Calculated properties

Compound  Space group  Method  Remark  Onset of direct absorption at 1 per μm [eV]  Theoretical onset above band gap [eV]  Onset of direct absorption at 10 per μm [eV]  Direct absorption at 589 nm [per μm]  Efficiency of an ideal solar cell 0.5 μm thick by direct absorption [%]
C18H18Br2N2  P21/c  r2SCAN+rVV10 shifted to the HSE06 gap  -  4.23  0.08  4.29  0.00  0.0
NaLaI4  P2/m  r2SCAN+rVV10 shifted to the HSE06 gap  -  3.64  0.31  4.14  0.00  0.9
Ca3CoScO6  R-3c  r2SCAN+U shifted to the HSE06 gap  -  4.81  0.18  5.05  0.00  0.0
TlZnMoF6  Imma  r2SCAN+U shifted to the HSE06 gap  -  3.36  0.14  5.15  0.00  1.3
Mn2ZrF8  C2/m  r2SCAN+U shifted to the HSE06 gap  -  5.64  0.08  7.04  0.00  0.0
HPO3  P21/c  r2SCAN+rVV10 shifted to the HSE06 gap  -  7.56  0.11  9.41  0.00  0.0
C20H24N2  P-1  r2SCAN+rVV10 shifted to the HSE06 gap  -  3.58  0.01  5.16  0.00  0.8
Na3Mg2NpO6  C2/m  r2SCAN shifted to the HSE06 gap  -  3.23  0.14  5.81  0.00  1.4
FrCuH4  C2/m  r2SCAN shifted to the HSE06 gap  -  2.85  0.13  4.27  0.00  5.6
VO(PO4)  P42/mbc  r2SCAN shifted to the HSE06 gap  -  3.63  0.21  3.79  0.00  0.9
C3H3KO3  P21/c  r2SCAN+rVV10 shifted to the HSE06 gap  -  4.62  0.44  5.72  0.00  0.0
C5H4INO  Pna21  r2SCAN+rVV10 shifted to the HSE06 gap  -  4.32  0.03  4.33  0.00  0.0
BaYON  Pca21  r2SCAN shifted to the HSE06 gap  -  3.15  0.35  3.54  0.00  3.8
C10H16Cu3N10Zn  P-1  r2SCAN+rVV10 shifted to the HSE06 gap  -  5.19  1.60  5.37  0.00  0.0
ZnGa2S4  I-42m  r2SCAN shifted to the HSE06 gap  -  3.19  0.07  4.20  0.00  2.7
RbPbMoF6  Imma  r2SCAN+U shifted to the HSE06 gap  -  4.18  0.96  5.52  0.00  0.3
C7H3NF2  P-1  r2SCAN+rVV10 shifted to the HSE06 gap  -  4.58  0.10  4.61  0.00  0.0
MnH2C6O4S  C2/c  r2SCAN+rVV10 shifted to the HSE06 gap  -  3.87  0.02  4.02  0.00  0.1
K2PrBr5  Pnma  r2SCAN+rVV10 shifted to the HSE06 gap  4f levels left out  5.22  0.13  5.33  0.00  0.0
Ca2CoNbO6  P21/m  r2SCAN+U shifted to the HSE06 gap  -  3.10  0.05  3.14  0.00  3.4
kaolinite (Al2Si2O5(OH)4)  -  r2SCAN+rVV10 shifted to the HSE06 gap  -  7.28  0.21  9.23  0.00  0.0
MgCrTi(PO4)3  R3c  r2SCAN+U shifted to the HSE06 gap  -  3.93  0.12  4.38  0.00  0.1
Ca3Fe2TiO8  P21  r2SCAN+U shifted to the HSE06 gap  -  3.58  0.05  4.19  0.00  0.9
C18H10Br2N2O2S  C2/c  r2SCAN+rVV10 shifted to the HSE06 gap  -  3.17  0.02  3.29  0.00  3.0
LiPO2F2  C2/c  r2SCAN shifted to the HSE06 gap  -  8.40  0.55  9.70  0.00  0.0
BiCd2SbO6  R3  r2SCAN shifted to the HSE06 gap  -  3.62  0.38  3.92  0.00  0.7
In2(TeO3)3  Pnma  r2SCAN shifted to the HSE06 gap  -  4.38  0.05  4.71  0.00  0.0
K3CaNi2F9  P-3m1  r2SCAN+U shifted to the HSE06 gap  -  6.86  0.32  6.91  0.00  0.0
Rb2BiWO4(PO4)  Ibca  r2SCAN shifted to the HSE06 gap+SOC  -  4.83  0.08  4.87  0.00  0.0
Pb(BF4)Br  C2/m  r2SCAN shifted to the HSE06 gap+SOC  -  4.32  0.15  4.59  0.00  0.0
MgCrO4  C2/m  r2SCAN shifted to the HSE06 gap  -  3.91  0.13  4.15  0.00  0.1
Hf2ON2  P1  r2SCAN shifted to the HSE06 gap  -  3.73  0.57  4.26  0.00  1.0